Simulation summary

A substitutional gadolinium impurity at the gallium site (Gd_Ga) in rhombohedral zinc indium gallium oxide (ZnInGaO4) [R3m] (ordered approximant, zero net defect charge) was studied in DFT (r2SCAN), where its displacement of Gd from the lattice site equals 0.05 Å.